Computed values

Ti5Ta3C4 (space group Cm), B substituting for C (next to 2 Ta and 4 Ti), 1 in 8 / DFT (r2SCAN) / a 10.58 angstrom / lattice parameter b 6.127 angstrom / c-axis lattice parameter 6.113 angstrom / average distance from the impurity site to the 6 nearest atoms 2.177 angstrom / relative change in volume per atom 1.016 %
(11-20)-oriented Co₇Fe surface (space group P-6m2), film thickness 3.7 Å / EAM (force field) / surface energy per unit area 2.3 J/m^2
(001)-oriented Ga₆Co₅ surface (space group Immm), film thickness 18.0 Å / MACE-MPA-0 (machine-learned potential) / surface energy per unit area 1.5 J/m^2
InWTi₂ (space group P4/mmm), neutral Ti antisite on the In site, 32-site supercell / DFT (r2SCAN) / mean outward displacement of first-shell atoms from the defect site -0.044 angstrom / largest displacement magnitude among host-lattice atoms 0.104 angstrom
(010)-oriented Al₂Ag₃Au₈ surface (space group Cmmm), film thickness 7.5 Å / DFT (r2SCAN) / ⟨d_NN⟩ 2.604 angstrom / film thickness (nucleus to nucleus) 6.892 angstrom / separation of the closest pair of atoms 2.493 angstrom
Bi₂ZnF₁₂ (space group P-1), 2D sheet, layer number N = 1 / r2SCAN+D3(BJ) / electron affinity 7.8 eV
Rh₃Mg₂Si (space group Cmmm), neutral Si antisite on the Mg site (next to 2 Mg, 8 Rh and 4 Si), 36-site supercell / r2SCAN+SOC / electronic DOS in a window of about ±0.4 eV centered on the Fermi energy 0.199 states/eV per atom
CoPdB2 (space group P21/c) / HISS / calculated energy band gap 0.0 eV